* LiZrRhGe [F-43m]: DFT-r2SCAN cell volume per atom 15.1 Å3/atom
* tetragonal intermetallic Ti₂TaZn [P4/mmm]: DFT-PBEsol cell volume per atom 16.0 Å3/atom